vdW-DF-C09 run on Cr4CuTe8 (F-43m) (remark: doubtful: it includes the strain energy of another functional's geometry) finished: formation enthalpy = -0.06 eV atom⁻¹